We ran rev-vdW-DF2 on the reaction NiCp(NO)(g) + 5/2 [AlH(CH3)2]2(g) → NiAl(s) + AlCp(g) + 3 Al(CH3)3(g) + HCHO(g) + 3 H2(g) + 1/2 N2(g) (remark: this method missed its lab check, putting depositions too far uphill) and found that its E_elec(products) − E_elec(reactants) is 0.34 eV, its reaction free energy at 200 °C with each gas at 1 bar is -3.31 eV, its reaction free energy at 300 °C with each gas at 1 bar is -3.99 eV and its reaction free energy at 400 °C with each gas at 1 bar is -4.67 eV.